Computed values

Task: estimate the r²SCAN result for tetragonal HfGeBi (P4/nmm, No. 129).
Answer: shear modulus G 67 GPa and modulus of elasticity in tension 164 GPa

Task: estimate the r²SCAN result for trigonal Mo6Ti27CsC30O6 (P-31m, No. 162).
Answer: ρ 5.26 g/cm^3, energy relative to the most stable decomposition products 21 meV atom⁻¹, atomisation energy per atom 6.97 eV per atom and total DOS at the Fermi energy 0.14 per eV per atom

Task: estimate the r²SCAN result for orthorhombic K2Mo2O7 (dipotassium dimolybdate) (Cmce, No. 64).
Answer: formation energy -2.2 eV per atom

Q: What does HSE06 give for trigonal V6Sr4Ba6O25 (P3, No. 143)?
A: The calculated direct band gap is 3.67 eV.